First-principles data

Compound & Symmetry & System & Functional & Result \\
\hline
orthorhombic TaCo₃Si₅ & #44 & - & DFT (PBEsol) & formation energy per atom -0.52 eV atom⁻¹ \\
C2H10BN & P21/c & - & HSE06+D3 & volume per atom 8.1 Å3/atom \\
SrTaNO2 & P4mm & - & DFT (PBEsol) & θD^el 469.5 K \\
monoclinic Zr₄HfAlN₆ & #12 & - & PET-OMat-S (machine-learned potential) & incompressibility 147 GPa \\
orthorhombic Sn₂Ge₃Si₃ & #38 & - & SevenNet-l3i5 (machine-learned potential) & G_VRH 26.20 GPa; VRH Young's modulus 68.30 GPa; Poisson's ratio (Hill) 0.303; empirical Vickers hardness estimate 3.956 GPa; longitudinal sound velocity vl (polycrystalline) 4.562 km/s; polycrystalline transverse sound velocity 2.424 km/s \\
GaCoF6 & R-3 & at 10 GPa & DFT (PBEsol) & total magnetic moment per atom 0.50 μB per atom \\
Co3Ag2Cu2 & C2/m & - & MACE-MPA-0 (machine-learned potential) & incompressibility 120 GPa \\
trigonal Mg₃HfRh₈ & #156 & - & MACE-MPA-0 (machine-learned potential) & incompressibility 149 GPa \\